{"compound": "Pd3Al", "space_group": "Pm-3m, no. 221", "method": "DFT (LDA)", "lowest ω_opt(Γ) (< 0 if imaginary) [cm⁻¹]": 131.3}